DFT results

Pb(111) on IrO2(110) (rutile structure) by r2SCAN+rVV10 (remark: this method failed its lab check) -> work of separation 1.81 J m⁻², W_adh (upper limit 2 × metal surface energy) 0.93 J m⁻², wetting angle 0 °